First-principles data

Within r2SCAN+rVV10, rhombohedral NbSeS (R3m, #160) is found to have a CBM effective mass of 3.10 m₀. rhombohedral CsPaI6 (R-3m, #166) was studied in r2SCAN+rVV10, where its closest Pa–I contact distance equals 2.93 Å and its closest Cs–I contact distance equals 4.13 Å. monoclinic Li2NpTe3 (C2/m, #12) was studied in r2SCAN+rVV10, where its atomic volume equals 28.0 Å³ per atom. Within r²SCAN, monoclinic GdRuO4 (C2/c, #15) is found to have a number of electrons in occupied 5d states per Gd atom of 1.1, an occupied Gd 5d band centre relative to the VBM of -3.76 eV, a number of electrons in occupied 4f states per Gd atom of 7.1, an occupied Gd 4f band centre relative to the VBM of -3.07 eV, a number of electrons in occupied 4d states per Ru atom of 5.6 and an occupied Ru 4d band centre relative to the VBM of -4.31 eV.